First-principles data

Si solute at the fcc Rh Σ5 (001) twist grain boundary, solute on the Rh site 1.1 Å away from the interface plane, boundary area of 0.72 nm² per solute atom; r2SCAN (remark: this method missed its lab check); segregation energy from a substitutional site in bulk Rh (negative if bound): -0.56 eV
Ta at the Rh/SiO2 coincidence phase boundary, (111) plane of Rh against the O-terminated (0001) plane of α-quartz SiO2, 0.81 nm² of interface per solute atom, surface cell ratio 13:4, relative rotation 13.9°, residual SiO2 strain -1.5% / -1.5%; PBEsol (remark: not checked against measurements; an idealized interface, with no sites tried inside the SiO2; may depend strongly on the coverage); segregation energy from a substitutional site in bulk Rh (negative if bound) (most stable site): -2.25 eV
Zn segregant at the N-terminated Rh(111)/TiN(111) coincidence interface, 1.00 nm² of interface per solute atom, surface cell ratio 16:13, relative rotation 13.9°, residual TiN strain -0.4% / -0.4%; RPBE (remark: not checked against measurements; an idealized interface, with no sites tried inside the TiN); segregation energy from a substitutional site in bulk Rh (negative if bound) (most stable site): -0.37 eV